Simulation summary

[r2SCAN+U+rVV10] V2O3F in Cmcm: density = 4.44 g/cc, energy relative to competing phases = 3 meV/atom [experimental value: V2O3F (rutile, P42/mnm): density = 4.57 g/cm³ (X-ray density, X-ray cell)]
[r²SCAN] GdMg4Tl3 in #123: cell volume per atom = 24.7 Å^3/atom
[HSEsol] ordered Ba0.5Sr0.5I2 in #10: calculated Eg^dir = 4.52 eV, bandgap calculated with spin–orbit coupling (SOC) = 4.25 eV, density = 4.09 g/cc, energy relative to competing phases = 46 meV/atom
[r2SCAN+U] Sr3Ca2Fe3O12 in #1: maximum on-site magnetic moment = 3.28 Bohr magnetons, saturation magnetisation μ_0M_s = 0.57 T, unsigned degree of spin polarisation at EF = 100 %, energy advantage of parallel spin alignment over the best alternative arrangement = 8 meV per magnetic atom